DFT results

Crystal	Symmetry	Case	Method	Remark	Result
kesterite CuAgZnSnS4	-	-	LDA	without LO-TO splitting	highest-frequency Γ mode without LO–TO splitting 336 cm⁻¹
InGaSeTe	#156	(0001)-plane biaxial strain: -1.5%	DD-r²SCANH+SOC	-	theoretical bandgap energy 0.97 eV